DFT results

Calculations on MoFe2Ni9 [P4/mmm, #123] with r2SCAN yield a log-log slope of magnetic moment versus volume of 0.61 and a bulk modulus B of 223 GPa.

With r²SCAN+rVV10, we obtain for C24H34N2O12 [P-1, #2] an E_above_hull of 143 meV/atom, a cohesive energy of 4.73 eV/atom and a D_calc of 1.41 g/cm³.

Calculations on NaMo2O2(PO4)(P2O7) [P-1] with r²SCAN+U yield a θCW of -9.9 K.

Calculations on Cs3ScSe3 [C2/m, #12] with r²SCAN+rVV10 yield a me* (DOS) of 2.4 m_0, an effective density of states in the conduction band at room temperature of 9.6e+19 cm⁻³, an energy separation between the two lowest conduction bands of 0.43 eV, a hole mass of 3.1 m_0, a mdh* of 3.6 m_0 and an effective density of states in the valence band at room temperature of 1.7e+20 cm⁻³.

Calculations on RbSmS2 [R-3m, #166] with HSE06 (remark: 4f levels left out) yield a theoretical bandgap of 3.14 eV.

With r²SCAN+U, we obtain for Mg3Mn3O4(BO3)2 [P1, #1] a nearest-neighbour B–O distance of 1.37 Å, a nearest-neighbour Mn–O distance of 1.90 Å and a nearest-neighbour Mg–O distance of 2.00 Å.

With r2SCAN, we obtain for Zr3Au2 [P4/mmm] a ħω_p (intraband, unscreened) of 4.07 eV, a smallest principal value of unscreened ħω_p of 3.21 eV, a lowest plasmon frequency of 13.31 eV, a LSPR quality factor −ε′/ε″ (λ = 633 nm) of 0.42, a solar absorptance of an opaque sample of 36 % and a fraction of daylight transmitted by a 10-nm-thick film of 29 %.

With r2SCAN, we obtain for CaAgGe2O6 [C2/c] an elastic stiffness C44 of 40.2 GPa, an elastic stiffness C55 of 28.2 GPa, an elastic stiffness C66 of 31.1 GPa, an elastic stiffness C15 of 20.0 GPa, an elastic stiffness C25 of 10.6 GPa and an elastic stiffness C35 of 34.2 GPa.

Calculations on Sr2CdUO6 [P2_1/c, #14] with r2SCAN yield a splitting of the top two valence bands of 0.00 eV.

Calculations on GdScO3 [R-3, #148] with r2SCAN yield a me* in the ab plane of 3.5 m_0 and an electron mass parallel to the c-axis of 9.8 m_0.

With r2SCAN, we obtain for RuIr3Ga4 [Pmmm] a Ru 4d partial density of states at the Fermi level per eV per Ru atom of 0.29, an Ir 5d partial density of states at the Fermi level per eV per Ir atom of 0.20, a Ga 4s partial density of states at the Fermi level per eV per Ga atom of 0.032 and a Ga 4p partial density of states at the Fermi level per eV per Ga atom of 0.064.

With r2SCAN, we obtain for MgCuZn [Imma, #74] an incompressibility of 92 GPa. In the lab, MgCuZn (phase not stated) shows a bulk modulus of 58 GPa.

With r²SCAN+rVV10, we obtain for C18H8B2N4S4 [P-1, #2] a mean Bader effective charge QB of C of 0.20 e, a mean Bader effective charge QB of H of 0.09 e, a mean Bader effective charge QB of B of 1.15 e, a mean Bader effective charge QB of N of -1.18 e and a mean Bader effective charge QB of S of -0.46 e.

With r2SCAN, we obtain for Er2Ni2In [Cmmm, #65] an EFG tensor eigenvalue Vzz for Ni of 5.62 ×10²¹ V/m², a Ni quadrupolar asymmetry parameter ηQ of 0.58, a Ni quadrupolar coupling magnitude of 22.0 MHz, a position of the highest-frequency peak in the nickel NQR spectrum of 11.6 MHz, an EFG tensor eigenvalue Vzz for In of -13.4 ×10²¹ V/m² and an In quadrupolar asymmetry parameter ηQ of 0.23.

With r2SCAN, we obtain for VPt6Au [P4/mmm, #123] a mean Bader effective charge QB of V of 1.47 e, a mean Bader effective charge QB of Pt of -0.24 e and a mean Bader effective charge QB of Au of 0.00 e.

Calculations on Y11In6Si4 [I4/mmm, #139] with r2SCAN yield an incompressibility of 70 GPa.